We ran a mean-field microkinetic model on optB88-vdW//rev-vdW-DF2 (worse than guessing on published processes) on thermal Ir ALD (CpIr(COD) + H2) on Ir(211) (doses: 10 Pa for 2 s then 100 Pa for 10 s, with 5 s purges, cod: 1,5-cyclooctadiene) (remark: this model missed its lab check; every site acts as a step edge in the model; the model has no sink for the precursor's carbon, so any that stays limits growth; no growth of Ir, with solid C favoured; that may be false, as this functional puts deposition too far uphill) and found that its net GPC (Ir, 100 °C) is 0.00 atoms/nm² and its net GPC (Ir, 200 °C) is 0.00 atoms/nm².

When IrSi deposition on the Si-terminated (011) face of IrSi (indexed with b < a < c) by thermal ALD with successive exposures to Ir(C5H7O2)3 and SiH3N(CH3)2 (doses: 10 Pa for 2 s then 100 Pa for 10 s, with 5 s purges, acac: acetylacetonate) is calculated with a mean-field microkinetic model on rev-vdW-DF2 (worse than guessing on published processes) (remark: this model missed its lab check; growth from the precursor alone may be false; the model has no sink for the precursor's carbon, so any that stays limits growth; unlimited, CVD-like growth from an endless supply of gas, off the film's composition, with solid SiO2 favoured), the net GPC (Ir, 400 °C) is 60 atoms/nm² and the net GPC (Si, 400 °C) is 100 atoms/nm².